Calculated properties

Q: What does r2SCAN+rVV10 give for the isolated Au adatom on Ru(0001) at an A step (square microfacet) (remark: this method missed its lab check on barriers; the slab's magnetism may be an artefact)?
A: The hopping activation energy on the upper side of the step, on the terrace is 0.108 eV, the downhill hopping barrier across the step, from the upper edge is 0.305 eV and the EES (hopping), descent saddle relative to terrace saddle is 0.167 eV.

Task: estimate the DFT (LDA) result for GaN in the NaCl (B1) structure containing 12.5% lithium and 12.5% phosphorus on the metal sites (zero pressure, one Ga36Li6P6N48 SQS) (remark: the same calculation in r2SCAN+rVV10 missed its lab check).
Answer: ΔE relative to wurtzite 546.1 meV per formula unit